crystal & space group & method & result \\
\hline
intermetallic Hf6MoZn5 & Cmmm & DFT (r2SCAN) & states at Fermi level with spin-orbit coupling 0.64 per eV per atom \\
barium platinum zinc antimonide Ba2Pt4ZnSb3 & P-4m2 & DFT (r2SCAN) & states at Fermi level with spin-orbit coupling 0.44 per eV per atom \\
rock-salt YSb & Fm-3m & r2SCAN+rVV10 & states at Fermi level with spin-orbit coupling 0.11 per eV per atom \\
intermetallic Ta3VFe2 & P4/mmm & DFT (r2SCAN) & states at Fermi level with spin-orbit coupling 0.55 per eV per atom; cohesive energy with spin-orbit coupling 6.12 eV/atom \\
Ni7Sn2GeAs2 & I4/mmm & DFT (r2SCAN) & states at Fermi level with spin-orbit coupling 0.30 per eV per atom \\
intermetallic La3Ir2In4 & P-6 & DFT (r2SCAN) & states at Fermi level with spin-orbit coupling 0.55 per eV per atom \\
iron platinum oxide FePtO2 & R-3m & r2SCAN+U & states at Fermi level with spin-orbit coupling 0.12 per eV per atom \\
BaSrSn4 & P2/m & DFT (r2SCAN) & states at Fermi level with spin-orbit coupling 0.06 per eV per atom \\
intermetallic PdAu2In6 & Immm & DFT (r2SCAN) & states at Fermi level with spin-orbit coupling 0.31 per eV per atom \\
HfRuIn5 & P4/mmm & DFT (r2SCAN) & states at Fermi level with spin-orbit coupling 0.42 per eV per atom \\
intermetallic Mg2CoSn2 & P21/m & DFT (r2SCAN) & states at Fermi level with spin-orbit coupling 0.43 per eV per atom \\
Sn2Sb2Te5 & P-3m1 & r2SCAN+rVV10 & states at Fermi level with spin-orbit coupling 0.03 per eV per atom \\